Calculated properties

1. bixbyite In2O3, Ir-on-In substitution (Ir_{In}), charge +3, spin 3/2, on the In site with 6 O at a mean 2.18 Å, about S6 symmetry, nucleus: In with 6 O at 2.16 to 2.24 Å, 5.08 Å from the atom with the most spin, mean of 6 alike: PBEsol on HSE06 geometries quadrupolar coupling constant C_Q of ¹¹⁵In 153 MHz, Voronoi atomic spin population ρ 0.000 electrons
2. zircon-type HfSiO4, Zr-on-Si substitution (Zr_{Si}): G0W0@r²SCAN + r²SCAN relaxation energies (remark: less sure for a partly filled d or f shell; an unsure finite-size correction; the carriers may be the host's own; a charge may not be stable; the host's gap may be too narrow; not converged with the cell's size; not checked against measurements) transition level (-4/-2) above E_v 7.61 eV
3. HfZrO4 (Pc), C-on-O substitution next to a C-on-O substitution (C_{O}–C_{O}), polar orthorhombic phase, Hf and Zr in alternate (001) planes, charge -1, spin 1/2, on the O site with 2 Hf and 2 Zr at a mean 2.19 Å and the O site with 2 Hf and 2 Zr at a mean 2.19 Å, about C1 symmetry, nucleus: Hf with 6 O at 2.05 to 2.26 Å and 1 C at 2.33 Å, 3.57 Å from the atom with the most spin: DD-PBE0 on HSE06 geometries (remark: this charge is never the stable one) Voronoi atomic spin population ρ 0.051 electrons
4. amorphous CaMgSi2O6 with one added Mo atom, charge state q = +3, arithmetic mean over cells: DD-PBE0 on r²SCAN geometries (remark: not checked against measurements; a learned potential made the glass; a lower path may be missing) energy barrier to migrate 10 Å from the most stable site 4.52 eV
5. F-terminated m-HfO2(-111) (18.3 F nm⁻²), ligand transfer F* + PCl3 → Cl* + PFCl2, which hands Cl to a top Hf atom (originally bonded to 5 F and 3 O), in-plane supercell area: 1.31 nm2: ωB97M-V//r²SCAN+rVV10 (remark: r2SCAN+rVV10 missed its lab check on barriers; a lower path may exist; the starting site has a lower form; the surface is metastable, as it has a lower form) activation energy from the adsorbed state 1.56 eV, E_TS relative to the separated reactants 0.98 eV, reverse activation barrier relative to the adsorbed products 1.00 eV
6. 4H-SiC (P63mc), Os on Si's site, 4H polytype, charge +1, spin 1/2, on the quasi-cubic site of Si, about Cs symmetry, nucleus: Si with 4 C at 1.87 to 1.90 Å, 3.14 Å from the atom with the most spin, mean of 2 alike: r²SCAN on HSE06 geometries (remark: the isotropic part lacks core polarization) ²⁹Si isotropic hf coupling (A_xx + A_yy + A_zz)/3 -26.6 MHz, silicon-29 dipolar hyperfine coupling constant (A∥ − A_iso)/2 -3.48 MHz
7. alpha-quartz GeO2 (P3_121), Al-on-Ge substitution next to a F-on-O substitution (Al_{Ge}–F_{O}), charge +1, spin 1/2, about C1 symmetry, nucleus: O with 1 Al at 1.68 Å and 1 Ge at 1.73 Å, 2.77 Å from the atom with the most spin: hybrid DFT (HSE06) (remark: HSE06, which gave the structure, may spread the hole too far) p-orbital spin population in the atom's PAW sphere 0.055 electrons
8. Ti at the Cu(111)/B1-TaN(111) CSL interface (Ta termination), one solute atom per 0.72 nm², with TaN strained -2.3% and -2.3% to fit a 13:9 surface-cell match at 13.9° rotation: DFT-PBEsol (remark: the same calculation in r2SCAN missed its lab check; an idealized interface, with no sites tried inside the TaN; the partner has distorted; the conductor would break within itself first) Rice-Wang change in work of separation per solute atom, solute on the TaN fracture surface (negative if embrittling) 0.46 eV
9. Ga-Zn-O in the amorphous phase (Ga:Zn at. ratio 1:5), Zn atom (bonded to 4 O; 3.90 Å from the defect) at an O vacancy with one H 2.4 Å away (charge -1; as H on metal; the missing O was bonded to 4 Zn; the metals nearest to the vacant site are Zn at 1.6 Å, Zn at 1.6 Å, Zn at 1.8 Å, Zn at 2.3 Å and Zn at 3.2 Å): DFT (r2SCAN) (remark: not checked against measurements; a learned potential made the glass; the structure isn't a minimum in HSE06; it may ionize in a larger cell; metals trap two of the electrons, and in HSE06 such forms are almost never as stable as charge +1; without the cell's charged background, about 0.2 eV higher per unit of positive charge; with the core hole its sign may differ) initial-state Zn 1s binding energy relative to the average for zinc in the defect-free film -0.23 eV, defect-induced initial-state shift in the Zn 1s binding energy of the same atom -0.14 eV
10. Al(N(CH3)2)2(Cp)* → Al(N(CH3)2)2* + (Cp)* on the Al/Ru-terminated RuAl(110) surface: RPBE//rev-vdW-DF2 (remark: this method puts whole depositions too far uphill; an adsorbate's ring lies on the surface, and has nearly left its metal) surface reaction energy ΔE, each adsorbate in its own cell 0.00 eV
11. antipolar Pbca phase of Hf0.5Zr0.5O2 with Ga and V substituted on 9.38% and 9.38% of the cation sites, respectively, unstressed, disorder represented by a single Hf13Zr13Ga3V3O64 quasirandom cell: DFT (LDA) (remark: not checked against measurements) E − E_Pca2_1 23.7 meV per formula unit
12. Ag, In substitutional next to a lattice vacancy (In_{Ag}–V_{Ag}), lowest-energy structure on the migration pathway: DFT-PBEsol (remark: a rival form or path lies close; this method missed its lab check) P_min, lowest principal value of the elastic dipole tensor P_ij (P > 0 for expansion) -1.4 eV, intermediate principal elastic dipole component (sign convention: positive = expansive) -1.4 eV, highest principal component of the elastic dipole tensor, P_max (positive for expansion of the host) -0.9 eV
13. AlN, Ge-on-Al substitution next to a Mg-on-Al substitution (Ge_{Al}–Mg_{Al}), charge -1, spin 1/2, about C1 symmetry, nucleus: Ge with 4 N at 1.90 to 2.00 Å, part of the defect and with the most spin: hybrid DFT (HSE06) (remark: this charge is never the stable one; the isotropic part lacks core polarization) smallest-magnitude principal value of the ⁷³Ge hyperfine tensor -506 MHz, ⁷³Ge hyperfine principal value A_2 (ordered by magnitude) -507 MHz, principal ⁷³Ge HFCC of greatest magnitude -534 MHz
14. Ga-Zn-O in the amorphous phase (Ga:Zn at. ratio 1:2), O atom (bonded to 4 Zn; 3.09 Å from the defect) at an O vacancy (charge +2; the missing O was bonded to 1 Ga and 2 Zn; nearest metals Zn at 1.9 Å, Ga at 2.2 Å, Zn at 2.6 Å, Ga at 3.2 Å and Ga at 3.9 Å): LAK on r²SCAN geometries (remark: such values missed their lab check; a learned potential made the glass; includes a lasting rearrangement of the glass) ¹⁷O quadrupolar coupling constant C_Q 1.54 MHz
15. In-Zn-O in the amorphous phase (In:Zn at. ratio 1:1), O atom (bonded to 3 In and 1 Zn at 1.97 to 2.32 Å), quenched, defect-free, sample ID 6: DFT (r2SCAN) (remark: such values missed their lab check; a learned potential made the glass) ¹⁷O quadrupolar coupling constant C_Q 2.49 MHz, quadrupole asymmetry parameter η 0.59
16. NbC (Fm-3m), Os diffusion via vacancies, Nb-site substitutional–vacancy pair, vacancy also on the Nb site: DFT (r2SCAN) (remark: this method missed its lab check) activation energy of diffusion at a fixed vacancy concentration 3.93 eV
17. In-Ga-O in the amorphous phase (In:Ga at. ratio 1:2), O atom (bonded to 1 In and 2 Ga; 3.63 Å from the defect) at an O vacancy holding two H (charge +2; as one H on metal and a hydroxyl; the missing O was bonded to 3 Ga; nearest metals Ga at 2.0 Å, Ga at 2.1 Å, Ga at 2.3 Å, Ga at 2.8 Å and Ga at 3.1 Å): HSE06 on r²SCAN geometries (remark: such values missed their lab check; a learned potential made the glass) ¹⁷O quadrupolar coupling constant C_Q 5.06 MHz
18. sphalerite (ZnS), S vacancy next to a H interstitial defect (V_{S}–H_{i}), charge +1, atom: Zn with 3 S at 2.25 Å, 2.9 Å from the defect: PBEsol ΔSCF on r²SCAN geometries (remark: such values missed their lab check, which had only other elements) change in zinc 2p binding energy from its perfect-crystal value 0.96 eV
19. self-trapped holes (a peroxide at charge +2) in amorphous In-Ga oxide (In:Ga = 1:5), on atoms close to (within a few Å) an O site at the valence band edge, originally O–Ga = 1.77 Å, 1.78 Å: hybrid DFT (HSE06) (remark: a learned potential made the glass; not checked against measurements, and a related check on crystals missed; a single hole may be bound too weakly; one site in one model) double donor level (+1/+2) below E_c 1.76 eV, donor level (0/+1) below E_c 2.28 eV, double donor level (+1/+2) above E_v 1.35 eV, donor level (0/+1) above E_v 0.82 eV
20. CuAu-I ordered InGaAs2 (P-4m2), Sn on In's site next to Zn on Ga's site, In and Ga in alternate (001) planes (the real alloy is mostly random), charge 0: DFT (r2SCAN) As Bader charge (one atom, 1.5 Å from the defect center) -0.67 e, As Bader charge (one atom, 3.2 Å from the defect center) -0.70 e, 2-atom average of the As net atomic charge (Bader) at 3.3 Å from the defect center -0.69 e, As Bader charge (one atom, 3.4 Å from the defect center) -0.68 e, 2-atom average of the In net atomic charge (Bader) at 3.6 Å from the defect center 0.70 e, 2-atom average of the Ga net atomic charge (Bader) at 3.6 Å from the defect center 0.68 e
21. F dopant at the O site of amorphous Ga-Zn-O with cation ratio Ga:Zn = 5:1, in place of an O atom that was bonded to two Ga (1.90, 1.92 Å) and two Zn (2.01, 2.12 Å): DD-PBE0 (remark: a learned potential made the glass; not checked against measurements; one site in one model; includes a lasting rearrangement of the glass) reaction energy for filling the oxygen vacancy with ½F2 (charge state 0 → +1, Fermi level at the CBM, negative if favorable) -3.89 eV
22. In-Zn-O in the amorphous phase (In:Zn at. ratio 1:3), Zn atom (bonded to 4 O; 2.64 Å from the defect) at an O vacancy holding one H (charge -1; as H on metal; the missing O was bonded to 2 In and 1 Zn; nearest metals Zn at 1.9 Å, In at 2.1 Å, In at 2.2 Å, Zn at 2.6 Å and Zn at 2.9 Å): LAK on r²SCAN geometries (remark: such values missed their lab check; a learned potential made the glass; it may ionize in a larger cell; metals trap two of the electrons, and in HSE06 such forms are almost never as stable as charge +1) electric quadrupole interaction constant C_Q(⁶⁷Zn) 18.6 MHz
23. gaseous N,N'-dimethylacetamidine (HMe-amd), N atom (bonded to 2 C), isolated molecular species: all-electron r²SCAN ΔSCF on r²SCAN+rVV10 geometries N 1s XPS peak shift in binding energy, referenced to N with 3 bonded H neighbours in NH3 vapour -2.43 eV
24. zinc on the aluminum site near the interface of a-Al2O3 on a-InGa3Zn2O8, a-Al2O3 side, 0.7 Å from interface 1, site with 6 O nearest neighbors: hybrid DFT (HSE06) (remark: one site in one model) net spin magnetic moment in charge state +1 0.00 Bohr magnetons, nearest-neighbour distance of the Zn atom (Zn–O), q = +1 1.917 Å, intrinsic atomic orbital charge, Zn atom, q = +1 1.56 e